Simulation summary

r²SCAN run on RaCr₅Se₈ (space group C2/m) finished: N(E_F) including spin-orbit coupling = 0.33 per eV per atom
r²SCAN run on Ba2Mg4GaSn3 (space group P-4m2) finished: N(E_F) including spin-orbit coupling = 0.41 per eV per atom
r²SCAN run on Mg₃In₄Sn₄ (space group C2/m) finished: N(E_F) including spin-orbit coupling = 0.38 per eV per atom
r2SCAN+rVV10 run on Sb2Br9 (space group P-3m1) finished: N(E_F) including spin-orbit coupling = 0.29 per eV per atom
r²SCAN run on Ta₃Cr₃N (space group Fd3̄m) finished: N(E_F) including spin-orbit coupling = 0.61 per eV per atom, SOC-corrected cohesive energy = 5.81 eV per atom
r²SCAN run on LaAu₂Sn (space group P6₃/mmc) finished: N(E_F) including spin-orbit coupling = 0.53 per eV per atom
r²SCAN run on La2Pt7Al12 (space group P-6) finished: N(E_F) including spin-orbit coupling = 0.25 per eV per atom, SOC-corrected cohesive energy = 5.20 eV per atom
r²SCAN run on Cu6Zn2Sn (space group C2/m) finished: N(E_F) including spin-orbit coupling = 0.25 per eV per atom
r²SCAN run on Np₂TcIr₃P₄ (space group P4̄m2) finished: N(E_F) including spin-orbit coupling = 0.42 per eV per atom
r²SCAN run on Ti₄CuAu₃ (space group P4mm) finished: N(E_F) including spin-orbit coupling = 0.51 per eV per atom
r²SCAN run on YGaSn₂ (space group I4/mmm) finished: N(E_F) including spin-orbit coupling = 0.29 per eV per atom
r²SCAN run on VNiPt6 (space group P4/mmm) finished: N(E_F) including spin-orbit coupling = 1.04 per eV per atom, SOC-corrected cohesive energy = 5.33 eV per atom